First-principles data

## TiVB2C (R-3m), dilute Cu solute
r2SCAN results
copper heat of solution: 2.68 eV
Cu dissolution enthalpy under solute-saturated conditions: 2.68 eV
ΔV_rel(Cu): 9.2 Å³
heat of solution at saturation minus that from the element: 0.00 eV

## Ti8C3N4 (P4332), isolated Cu impurity
r2SCAN results
copper heat of solution: 3.22 eV
Cu dissolution enthalpy under solute-saturated conditions: 3.25 eV
ΔV_rel(Cu): 8.7 Å³
heat of solution at saturation minus that from the element: 0.02 eV

## Ti2CN (Fd-3m), dilute Cu solute
r2SCAN results
copper heat of solution: 3.02 eV
Cu dissolution enthalpy under solute-saturated conditions: 3.02 eV
ΔV_rel(Cu): 9.8 Å³
heat of solution at saturation minus that from the element: 0.00 eV

## ScHfMo3C5 (P63mc), isolated Cu impurity
r2SCAN results
copper heat of solution: 1.72 eV
Cu dissolution enthalpy under solute-saturated conditions: 1.72 eV
ΔV_rel(Cu): 9.4 Å³
heat of solution at saturation minus that from the element: 0.00 eV

## Nb2MoCN2 (P-6m2), isolated Cu impurity
r2SCAN results
copper heat of solution: 2.59 eV
Cu dissolution enthalpy under solute-saturated conditions: 2.59 eV
ΔV_rel(Cu): -1.9 Å³
heat of solution at saturation minus that from the element: 0.00 eV

## Sc2Ti6N7 (Fm-3m), isolated Cu impurity
r2SCAN results
copper heat of solution: 2.80 eV
Cu dissolution enthalpy under solute-saturated conditions: 2.80 eV
ΔV_rel(Cu): 0.7 Å³
heat of solution at saturation minus that from the element: 0.00 eV

## Na7Li (P4/nmm), isolated Cu impurity
r2SCAN results
copper heat of solution: 0.65 eV
Cu dissolution enthalpy under solute-saturated conditions: 0.72 eV
ΔV_rel(Cu): -26.7 Å³
heat of solution at saturation minus that from the element: 0.07 eV

## ScTaW2C4 (Pmmn), isolated Cu impurity
r2SCAN results
copper heat of solution: 3.48 eV
Cu dissolution enthalpy under solute-saturated conditions: 3.48 eV
ΔV_rel(Cu): 9.1 Å³
heat of solution at saturation minus that from the element: 0.00 eV

## Ta3B4 (Immm), isolated Cu impurity
r2SCAN results
copper heat of solution: 1.42 eV
Cu dissolution enthalpy under solute-saturated conditions: 1.42 eV
ΔV_rel(Cu): 7.5 Å³
heat of solution at saturation minus that from the element: 0.00 eV

## Ta2NbN3 (P-62m), dilute Cu solute
r2SCAN results
copper heat of solution: 2.54 eV
Cu dissolution enthalpy under solute-saturated conditions: 2.54 eV
ΔV_rel(Cu): -1.8 Å³
heat of solution at saturation minus that from the element: 0.00 eV

## Hf10Ta6C15 (Im-3m), isolated Cu impurity
PBEsol results
copper heat of solution: 2.73 eV
Cu dissolution enthalpy under solute-saturated conditions: 2.73 eV
ΔV_rel(Cu): 9.2 Å³
heat of solution at saturation minus that from the element: 0.00 eV

## Ti2V3B2N3 (Cmmm), dilute Cu solute
r2SCAN results
copper heat of solution: 2.22 eV
Cu dissolution enthalpy under solute-saturated conditions: 2.22 eV
ΔV_rel(Cu): 1.0 Å³
heat of solution at saturation minus that from the element: 0.00 eV

## MnFe2Co3 (P4/mmm), isolated Cu impurity
r2SCAN results
copper heat of solution: 0.72 eV
Cu dissolution enthalpy under solute-saturated conditions: 0.72 eV
ΔV_rel(Cu): 4.4 Å³
heat of solution at saturation minus that from the element: 0.00 eV

## Ti2BC (C2/m), dilute Cu solute
r2SCAN results
copper heat of solution: 2.27 eV
Cu dissolution enthalpy under solute-saturated conditions: 2.37 eV
ΔV_rel(Cu): 10.4 Å³
heat of solution at saturation minus that from the element: 0.10 eV

## pentatungsten trisilicide (W5Si3) (P4/nmm), isolated Cu impurity
r2SCAN results
copper heat of solution: 1.10 eV
Cu dissolution enthalpy under solute-saturated conditions: 1.10 eV
ΔV_rel(Cu): -0.3 Å³
heat of solution at saturation minus that from the element: 0.00 eV

## Ti3W4C7 (R3), dilute Cu solute
r2SCAN results
copper heat of solution: 1.92 eV
Cu dissolution enthalpy under solute-saturated conditions: 1.92 eV
ΔV_rel(Cu): 8.7 Å³
heat of solution at saturation minus that from the element: 0.00 eV

## W3B2C2 (P63/mmc), isolated Cu impurity
r2SCAN results
copper heat of solution: 2.76 eV
Cu dissolution enthalpy under solute-saturated conditions: 2.76 eV
ΔV_rel(Cu): -0.8 Å³
heat of solution at saturation minus that from the element: 0.00 eV

## Sc3Ti5N8 (R-3m), isolated Cu impurity
r2SCAN results
copper heat of solution: 1.56 eV
Cu dissolution enthalpy under solute-saturated conditions: 1.56 eV
ΔV_rel(Cu): 1.5 Å³
heat of solution at saturation minus that from the element: 0.00 eV

## U2CN2 (P-3m1), dilute Cu solute
r2SCAN results
copper heat of solution: 1.69 eV
Cu dissolution enthalpy under solute-saturated conditions: 1.69 eV
ΔV_rel(Cu): 13.3 Å³
heat of solution at saturation minus that from the element: 0.00 eV

## Ti2Fe3Si (P63/mmc), isolated Cu impurity
r2SCAN results
copper heat of solution: 0.49 eV
Cu dissolution enthalpy under solute-saturated conditions: 0.55 eV
ΔV_rel(Cu): 1.4 Å³
heat of solution at saturation minus that from the element: 0.06 eV

## Zr4Ta9C11 (P-1), isolated Cu impurity
r2SCAN results
copper heat of solution: 3.12 eV
Cu dissolution enthalpy under solute-saturated conditions: 3.12 eV
ΔV_rel(Cu): 8.1 Å³
heat of solution at saturation minus that from the element: 0.00 eV

## Zr4BN (P4122), dilute Cu solute
r2SCAN results
copper heat of solution: 1.66 eV
Cu dissolution enthalpy under solute-saturated conditions: 2.26 eV
ΔV_rel(Cu): 5.9 Å³
heat of solution at saturation minus that from the element: 0.60 eV

## Zr2Ta4C5 (C2/m), isolated Cu impurity
r2SCAN results
copper heat of solution: 3.06 eV
Cu dissolution enthalpy under solute-saturated conditions: 3.06 eV
ΔV_rel(Cu): 8.3 Å³
heat of solution at saturation minus that from the element: 0.00 eV

## TiWC2 (R-3m), dilute Cu solute
r2SCAN results
copper heat of solution: 3.31 eV
Cu dissolution enthalpy under solute-saturated conditions: 3.31 eV
ΔV_rel(Cu): 0.6 Å³
heat of solution at saturation minus that from the element: 0.00 eV

## α-diniobium carbide (Pnma), isolated Cu impurity
r2SCAN results
copper heat of solution: 2.60 eV
Cu dissolution enthalpy under solute-saturated conditions: 2.60 eV
ΔV_rel(Cu): -4.0 Å³
heat of solution at saturation minus that from the element: 0.00 eV

## W3Mo (Fm-3m), isolated Cu impurity
r2SCAN results
copper heat of solution: 1.39 eV
Cu dissolution enthalpy under solute-saturated conditions: 1.39 eV
ΔV_rel(Cu): -3.1 Å³
heat of solution at saturation minus that from the element: 0.00 eV

## Hf4NbC4N (C2/m), isolated Cu impurity
r2SCAN results
copper heat of solution: 2.88 eV
Cu dissolution enthalpy under solute-saturated conditions: 2.88 eV
ΔV_rel(Cu): -0.2 Å³
heat of solution at saturation minus that from the element: 0.00 eV

## TiFe (Pm-3m), dilute Cu solute
r2SCAN results
copper heat of solution: 0.33 eV
Cu dissolution enthalpy under solute-saturated conditions: 0.62 eV
ΔV_rel(Cu): 2.9 Å³
heat of solution at saturation minus that from the element: 0.29 eV

## Zr4CN3 (P63/mmc), isolated Cu impurity
r2SCAN results
copper heat of solution: 1.51 eV
Cu dissolution enthalpy under solute-saturated conditions: 1.62 eV
ΔV_rel(Cu): 8.9 Å³
heat of solution at saturation minus that from the element: 0.11 eV

## Re2B3 (R-3m), dilute Cu solute
r2SCAN results
copper heat of solution: 2.03 eV
Cu dissolution enthalpy under solute-saturated conditions: 2.03 eV
ΔV_rel(Cu): -1.0 Å³
heat of solution at saturation minus that from the element: 0.00 eV

## ScTi5N4 (P-1), isolated Cu impurity
PBEsol results
copper heat of solution: 3.13 eV
Cu dissolution enthalpy under solute-saturated conditions: 3.27 eV
ΔV_rel(Cu): -0.3 Å³
heat of solution at saturation minus that from the element: 0.14 eV

## Zr4TiN5 (I4/m), isolated Cu impurity
r2SCAN results
copper heat of solution: 0.66 eV
Cu dissolution enthalpy under solute-saturated conditions: 0.66 eV
ΔV_rel(Cu): 2.4 Å³
heat of solution at saturation minus that from the element: 0.00 eV